First-principles data

r2SCAN predicts that Ru3Si (P4/mmm) has an Im ε_inter at ħω = 3 eV of 32 and an Im ε_inter at ħω = 5 eV of 7.9. r2SCAN+U predicts that trigonal Ba3CdPu2O9 (P321, No. 150) has a magnetic moment per atom of 0.00 μ_B/atom. r2SCAN predicts that NaSrBO3 (P21/c) has an electron effective mass m* of 0.57 m_0. r2SCAN gives tetragonal Mg2Ru5GaP2 (P4/mbm, No. 127) a ρλ along the worst axis of 23.0 ×10⁻¹⁶ Ω m². r2SCAN+rVV10 gives monoclinic C15H22N2 (P21, No. 4) a mean C Bader volume of 9.4 Å^3, a mean H Bader volume of 6.7 Å^3 and a mean N Bader volume of 17.3 Å^3. r2SCAN+U predicts that monoclinic Na2CuPt2O6 (C2/m, No. 12) has a ΔEf of -1.14 eV per atom. r2SCAN + spin-orbit coupling predicts that tetragonal NaPa(AsO4)2 (I-4m2, No. 119) has a spin splitting ΔEVB of 0.00 meV and a CB spin splitting of 33 meV. r2SCAN predicts that orthorhombic PdPt2B (Pnma, No. 62) has an Im ε_inter at ħω = 0.5 eV of 88, an Im ε_inter at ħω = 0.75 eV of 61, an Im ε_inter at ħω = 1 eV of 45, an Im ε_inter at ħω = 1.25 eV of 34, an Im ε_inter at ħω = 1.5 eV of 24 and an Im ε_inter at ħω = 2 eV of 19. r2SCAN gives tetragonal ZrRhIr2 (P4/mmm, No. 123) a ΔEf of -0.79 eV per atom. r2SCAN gives SrLaSn2 (P4/mmm) a La–Sn nearest-neighbor distance of 3.45 Å and a Sr–Sn nearest-neighbor distance of 3.51 Å. r2SCAN+rVV10 predicts that orthorhombic BaSrMgBi2 (Cmc21, No. 36) has a calculated min. direct gap (incl. SOC) of 0.50 eV. r2SCAN gives cubic Sr2Ir3O9 (I23, No. 197) a K0 of 102 GPa.